Simulation summary

* CH on ZrS2: r2SCAN+rVV10 (remark: unreliable, as it has next to no gap) binding energy E$_{b}$ 14.1 meV/Å², interface spacing 2.78 angstrom, interfacial dipole -0.632 eV
* 1L-Ca(OH)$_{2}$/1L-MoO$_{3}$: r2SCAN+rVV10 (remark: unreliable, as it has next to no gap) binding energy E$_{b}$ 13.7 meV/Å², interface spacing 1.85 angstrom
* 1L-ZrNCl/1L-W$_{0.25}$Mo$_{0.75}$S$_{2}$: r2SCAN+rVV10 binding energy E$_{b}$ 14.8 meV/Å², interface spacing 3.36 angstrom, interfacial dipole -0.0754 eV
* HfSe2 on GeS: r2SCAN+rVV10 binding energy E$_{b}$ 16.5 meV/Å², interface spacing 3.26 angstrom, interfacial dipole 0.0508 eV
* 1L-In2Se3-oct/1L-arsenene: r2SCAN+rVV10 binding energy E$_{b}$ 12.9 meV/Å², interface spacing 3.49 angstrom, interfacial dipole 0.220 eV
* CdBr2 on PtTeS: r2SCAN+rVV10 binding energy E$_{b}$ 11.8 meV/Å², interface spacing 3.39 angstrom, interfacial dipole -0.140 eV
* Sb2Te2Se on WSe2: r2SCAN+rVV10 binding energy E$_{b}$ 15.9 meV/Å², interface spacing 3.65 angstrom, interfacial dipole 0.0295 eV
* 1L-LaOBr/1L-HgI$_{2}$: r2SCAN+rVV10 binding energy E$_{b}$ 8.18 meV/Å², interface spacing 3.61 angstrom, interfacial dipole -0.0374 eV
* 1L-LaOCl/1L-GaGeTe: r2SCAN+rVV10 binding energy E$_{b}$ 11.1 meV/Å², interface spacing 3.58 angstrom, interfacial dipole -0.0568 eV
* 1L-CdCl$_{2}$/1L-In2Se3-tet: r2SCAN+rVV10 binding energy E$_{b}$ 9.89 meV/Å², interface spacing 3.40 angstrom, interfacial dipole -0.0377 eV
* 1L-BiITe/1L-WSSe: r2SCAN+rVV10 binding energy E$_{b}$ 14.2 meV/Å², interface spacing 3.65 angstrom, interfacial dipole 0.00899 eV
* 1L-CaI$_{2}$/1L-SnS$_{2}$: r2SCAN+rVV10 binding energy E$_{b}$ 9.40 meV/Å², interface spacing 3.65 angstrom, interfacial dipole -0.0468 eV
* 1L-PdSe$_{2}$/1L-WS$_{2}$: r2SCAN+rVV10 binding energy E$_{b}$ 15.7 meV/Å², interface spacing 3.29 angstrom, interfacial dipole -0.0231 eV
* 1L-PtSSe/1L-phosphorene: r2SCAN+rVV10 binding energy E$_{b}$ 17.8 meV/Å², interface spacing 3.43 angstrom, interfacial dipole 0.0172 eV
* GaGeTe on PdS2: r2SCAN+rVV10 binding energy E$_{b}$ 13.8 meV/Å², interface spacing 3.49 angstrom, interfacial dipole -0.0401 eV
* 1L-Bi$_{2}$Te$_{2}$S/1L-MoO$_{3}$: r2SCAN+rVV10 (remark: unreliable, as it has next to no gap) binding energy E$_{b}$ 12.1 meV/Å², interface spacing 3.11 angstrom